Simulation summary

ZrHfO₄ (space group Pc, No. 7), Ga_Hf defect, polar orthorhombic phase, Hf and Zr in alternate (001) planes, charge 0, spin 1/2, about C1 symmetry, nucleus: O with 1 Hf at 2.03 Å, 1 Ga at 2.05 Å and 1 Zr at 2.15 Å, 2.55 Å from the atom with the most spin
functional: HSE06
remark: a lower, rearranged state exists
principal ¹⁷O hyperfine value (smallest in size): -0.01 MHz
principal ¹⁷O hyperfine value (middle in size): -0.29 MHz
principal ¹⁷O hyperfine value (largest in size): -38.3 MHz
core-polarization part of the isotropic ¹⁷O hyperfine coupling: 10.5 MHz

low-density non-crystalline InGaZnO₄ (mass density 5.53 g/cm³), O atom (bonded to 1 In, 1 Ga and 1 Zn; 3.23 Å from the defect) at an O vacancy holding one H (charge -1; as H on metal; the missing O was bonded to 3 In and 1 Ga; nearest metals Ga at 2.0 Å, In at 2.2 Å, In at 2.3 Å, In at 2.7 Å and In at 3.0 Å)
functional: HSE06 on r2SCAN geometries
remark: such values missed their lab check; a learned potential made the glass; metals trap two of the electrons, and in HSE06 such forms are almost never as stable as charge +1
quadrupole coupling C_Q of ¹⁷O: 4.29 MHz

clean (0001) facet of Ru, tetrakis(dimethylamido)hafnium adsorbed on a full inhibitor layer of CF3COOH (bound by CF3COOH → C2O2F3* + ½ H2; 6.3 per nm²), 1.57 nm² periodic slab, gas held at 10 Pa
functional: transition-state theory on optB88-vdW//r2SCAN+rVV10
remark: not checked against measurements; the adsorbed precursor is ionized, so this holds only at about one per cell; with estimated vibrations
log10 of the equilibrium fractional coverage by the intact molecule, ignoring reactions (250 °C): -4.7

InP, V_In–V_P, charge -1, spin 1/2, about C3v symmetry, nucleus: P with 4 In at 2.53 to 2.58 Å, 2.53 Å from the atom with the most spin, mean of 3 alike
functional: PBEsol on HSE06 geometries
remark: this charge is never the stable one; the isotropic part lacks core polarization; in a test radical the isotropic part was over 25% off the all-electron value
isotropic ³¹P hyperfine coupling a: 24.5 MHz
axial ³¹P hyperfine coupling b (A∥ = a + 2b): 9.90 MHz

the gas-phase reaction [ZnHI]2 → 2 ZnHI
functional: a collision-limit estimate on r2SCAN-D4//PBE0-D3(BJ)
remark: not checked against measurements
log10 of an upper bound on the high-pressure rate constant in s⁻¹ (200 °C): 9.2
log10 of an upper bound on the high-pressure rate constant in s⁻¹ (300 °C): 10.5
log10 of an upper bound on the high-pressure rate constant in s⁻¹ (400 °C): 11.4

OH/H₂O-terminated AlN(0001) (3:1 ratio, all surface Al atoms capped), band of the O-H stretch of hydrogen-bonded OH2 bonded to Al (the 5th highest in wavenumber of 6 such; one mode per cell), computational cell 1.0 nm² in area
functional: PBEsol
remark: the slab has an unscreened polarization field
mean length of the stretching bonds: 1.059 Å

gaseous SiEtF3, name: ethyltrifluorosilane
functional: PBE0-D3(BJ)//ωB97X-D3(BJ)
remark: this method's mean absolute error is over its lab check's limit; the ion is at best metastable; a dipole-bound anion wouldn't show in this basis
adiabatic electron affinity: -0.81 eV

polar orthorhombic HfO₂ (Pca2₁) with N on 3.12% of anion sites, charge-compensated by vacancies on 1.56% of O sites, (111) film, biaxial misfit strain +2%, Hf₃₂O₆₁N₂ computational cell
functional: PBEsol
remark: not checked against measurements
mean static permittivity (at fixed strain): 24.7
static permittivity normal to the film (at fixed strain): 22.5
mean optical permittivity: 5.20
static permittivity along the long axis a (at fixed strain): 21.7
static permittivity along b (at fixed strain): 26.4
static permittivity along the polar axis c (at fixed strain): 26.0

NiSi (space group Pnma), P on Ni's site
functional: PBEsol
remark: not checked against measurements
formation energy relative to that of P's most stable site (extreme Ni-rich limit, where a native defect costs no energy): 4.14 eV
formation energy relative to that of P's most stable site (extreme Si-rich limit, where a native defect costs no energy): 0.01 eV
formation energy relative to that of P's most stable site (chemical potentials midway between their two extremes): 2.08 eV

RhI adsorbed on RhSi(011) (MnP type, b < a < c setting) with Si termination
functional: RPBE//rev-vdW-DF2
remark: the same calculation in rev-vdW-DF2 missed its lab check
formation energy (against Rh(s), HI(g) and H2(g)): -0.95 eV

amorphous In-Ga-Zn oxide (In:Ga:Zn = 1:3:2), Zn atom (neighbours O at 1.97, 1.97, 2.01 and 2.04 Å; nearest metal Zn at 3.02 Å; 2.65 Å from the defect) at an O vacancy (charge +2; the missing O was bonded to 1 In, 1 Ga and 1 Zn; nearest metals In at 2.2 Å, Ga at 2.5 Å, Zn at 2.7 Å, Zn at 3.0 Å and Ga at 3.8 Å)
functional: HSE06 on r2SCAN geometries
remark: such values missed their lab check; a learned potential made the glass; includes a lasting rearrangement of the glass; the sign means little, as η is near 1
quadrupole coupling C_Q of ⁶⁷Zn: -8.9 MHz
field-gradient asymmetry η: 0.90

h-BN on monolayer WSe2, B atom (bonded to 3 N at 1.44 Å; 1.8 Å into the h-BN from the interface) in a stack
functional: r2SCAN ΔSCF on HSE06+D3(BJ) geometries
remark: atoms' shifts narrowly missed their lab check; one small model of the interface
core-level B 1s binding-energy shift (relative to the mean line inside the h-BN): -0.08 eV